Simulation summary

- Al2O3/Si(001), model's 2 Si atoms bonded to two Si, one H and one O in the Si in a stack: PBEsol on HSE06 geometries (remark: atoms' shifts narrowly missed their lab check; one small model of the interface; the frozen core made Si's shifts 12% too large in test molecules) mean initial-state ΔBE(Si 2p) relative to the Si interior average 0.33 eV, lowest initial-state Si 2p BE shift with respect to the average line position in the Si interior 0.20 eV, highest initial-state silicon 2p binding energy minus the corresponding mean inside the Si 0.45 eV
- molybdenum (Mo) (#229), free-standing (110) nanofilm (thickness 0.67 nm), 3 atomic layers thick, top surface covered by an ordered nitrogen overlayer at 7.1 atoms nm⁻²: DFT-r2SCAN optimized spacing between layers 1 and 2, counted from the top surface 2.243 Å, optimized spacing between layers 2 and 3, counted from the top surface 2.148 Å
- a-InGaZnO (In:Ga:Zn = 1:1:2) with one O atom replaced by F, O site, d(O–Zn) = 1.97, 2.07 Å and d(O–In) = 2.13, 2.29 Å in the pristine structure: HISS (remark: a learned potential made the glass; not checked against measurements; one site in one model) reaction energy E_r for occupying the vacant O site from ½F2 (charge state going from 0 to +1, electron chemical potential at the CBM, negative if downhill) -4.43 eV, reaction energy E_r for occupying the vacant O site from ½F2 (charge state going from +2 to +1, electron chemical potential at the CBM, negative if downhill) -6.00 eV
- Ru(0001) (clean surface), reaction RuCp2 → C10H9Ru* + H* (by C-H scission; RuCp2 = bis(cyclopentadienyl)ruthenium) at a full inhibitor layer of aniline (bound by aniline → C6H6N* + ½ H2; 1.9 per nm²), less one molecule per cell,, 1.57 nm² surface unit cell, gas-phase pressure of 10 Pa: transition-state theory on rev-vdW-DF2//r²SCAN+rVV10 (remark: not checked against measurements; assumes that the H is carried off; with estimated vibrations) log10(r_net / s⁻¹) per site at 150 °C, competing reactions neglected 3.6, log10(r_net / s⁻¹) per site at 250 °C, competing reactions neglected 4.2, log10(r_net / s⁻¹) per site at 350 °C, competing reactions neglected 4.1
- TiO2 in the rutile structure with Ge occupying 1 of the Ti sites in 8 formula units, (110) film coherently strained to MoO2, space group Cm: DFT (LDA) (remark: not checked against measurements; for one orientation of the dopants) E(strained) − E(stress-free) 165.8 meV per formula unit, mean in-plane stress σ_∥ (tension positive) -6.3 GPa, in-plane strain ε_a imposed through the basal lattice constant (tensile > 0) 6.21 %, ε_in-plane imposed through lattice constant c (tensile strain positive) -5.42 %
- the reaction CH3NCNCH3* → CH3NCNCH2* + H* on Si-terminated CoSi2(111): rev-vdW-DF2 (remark: this method missed its lab check) activation barrier relative to the adsorbed reactant 1.60 eV, energy of the activated complex relative to the reactant in the gas phase -0.85 eV
- tetragonal ZrO2 in P42/nmc with Y at 12.5% and Ce at 6.25% of the cation sites and O vacancies at 3.12% of the O sites for charge neutrality, unstressed, disorder represented by a single Zr26Y4Ce2O62 quasirandom cell: r²SCAN+rVV10 effective coordination number (ECN) of Y 7.4, average bond length of Y 2.316 Å, effective coordination number (ECN) of Zr 6.7, average bond length of Zr 2.156 Å, effective coordination number (ECN) of Ce 7.7, average bond length of Ce 2.309 Å
- the gas-phase dissociation ZrCl3(OMe)⁻ → ZrCl2(OMe) + Cl⁻: ωB97M-V//ωB97X-D3(BJ) (remark: not checked against measurements) E_diss at 0 K 2.43 eV
- amorphous multicomponent oxide with In, Ga and Zn cations in a mole ratio of 2:1:2, O atom (bonded to 3 In at 2.01 to 2.15 Å), defect-free, melt-quenched sample 4: r²SCAN with semicore states (remark: such values missed their lab check; a learned potential made the glass) ¹⁷O NMR quadrupolar coupling parameter C_Q 4.62 MHz
- amorphous SiO2 with a surface OH concentration of 4.1 per nm², reaction O-SiH2(NHtBu)* + H2O → O-SiH2(OH)* + tBuNH2 (co-reactant's ligand exchange; following O-H* + SiH2(NHtBu)2 → O-SiH2(NHtBu)* + tBuNH2; the grafted Si is bonded to one O of the surface), 1.45 nm² simulation cell: RPBE//r²SCAN+rVV10 (remark: r2SCAN+rVV10 missed its lab check on barriers; a higher saddle may lie on the way; one patch of a glass that a learned potential made; the by-product is still bonded) reverse activation energy from the adsorbed products -0.11 eV
- TS2 for Si–N bond cleavage in SiF3–NHSiH3 (silicon nitride cluster model) by OH⁻ in water, 3 further explicit waters, etchant at 1 mol/L, associative path; at this point: H transfer: ωB97M-V/SMD//B3LYP-D4 Si(central)–N(leaving) Wiberg index 0.51, IAO partial charge of the central Si 1.98 e, q_IAO(leaving N) -1.05 e
- the gas-phase dissociative electron attachment e⁻ + PO2I → PO2⁻ + I: ωB97M-V//ωB97X-D3(BJ) (remark: not checked against measurements) thermochemical threshold at 0 K -1.32 eV
- an isolated pair of neutral Cl and Cs atoms, lowest electronic state found, relative to the separate atoms: scalar-relativistic ωB97M-V (remark: not checked against measurements) interatomic potential at 2 Å 1.614 eV, interatomic potential at 2.2 Å -1.724 eV, interatomic potential at 2.4 Å -3.472 eV
- gas-phase oxidative addition WCp2 + H2O → WHCp2(OH): PBE0-D3(BJ)//ωB97X-D3(BJ) (remark: the same calculation in ωB97M-V missed its lab check on transition metals' reaction enthalpies; strong spin-orbit coupling is left out) reaction enthalpy ΔH_r (298 K) -135.2 kJ mol⁻¹
- gas-phase dissociation SiH2(OMe2) → SiH2 + Me2O: CCSD(T)//ωB97X-D3(BJ) (remark: not checked against measurements) dissociation energy at 0 K 0.83 eV
- cleavage of the Ge–H bond in the SiGe cluster model GeH(SiH3)F–H by HF in aqueous solution, 3 additional explicit H₂O, etchant at 1 mol L⁻¹, associative reaction path: LC-ωPBE-D3(BJ)/SMD//B3LYP-D4 (remark: this method missed its lab check; in ωB97M-V/SMD it lies below a neighboring minimum, so is no barrier from that side) free energy of activation from the separated reactants to the first transition state at 25 °C (Ge–F bond formation with 2 hydrogen transfers) 36.7 kJ mol⁻¹